rev-vdW-DF2//r2SCAN+rVV10 run on butanal adsorbed on amorphous HfO2 with 6.7 OH per nm², coverage 0.84 × 10¹⁴ cm⁻², molecular state (remark: not checked against measurements; one small patch, and a learned potential made the glass; a bond of the surface opens) finished: adsorption energy (negative if bound) = -1.02 eV